DFT (r2SCAN) gives monoclinic AlIn₃NP₃ (space group Cm, monoclinic) (shear strain of +3.6% between the [100] and [010] directions) (remark: without LO-TO splitting) a highest zone-center phonon frequency of 661 cm⁻¹.
DFT (PBEsol) predicts that Zr2C (space group R-3m) has an elastic constant C13 of 63.29 GPa, an elastic constant C33 of 207.1 GPa, an elastic constant C44 of 46.20 GPa, a Poisson's ratio (Hill average) of 0.262, a longitudinal speed of sound in a polycrystal of 5.880 km/s and a transverse speed of sound in a polycrystal of 3.337 km/s.
PET-MAD-S 1.6 (machine-learned potential) predicts that Cs2KSc3Te6 (space group C2/m) has a bulk modulus of 32 GPa.
r2SCAN+D3(BJ)-ATM gives stannite-type Cu₂CdSiTe₄ (biaxial ε∥ = +3%, (110) plane) a theoretical band gap of 0.37 eV.
MACE-MPA-0+D3(BJ) (machine-learned potential) gives monoclinic Sc₃BiSe₄Cl₄ (space group Cm, monoclinic) a volume of 26.2 Å³ per atom.
DFT (r2SCAN) gives monoclinic MoAlOCl₄ (space group C2/m, monoclinic) (remark: doubtful) a net magnetic moment of 0.12 μB per atom.
DFT (PBEsol) gives orthorhombic AgRuGa (space group Pmmm, orthorhombic) a bulk modulus of 131 GPa.
DFT (r2SCAN) predicts that tetragonal Sr₂Cr₃As₂O₂ (space group I-4m2, tetragonal) (at 4 gigapascals) has a change in volume of -5.030 %.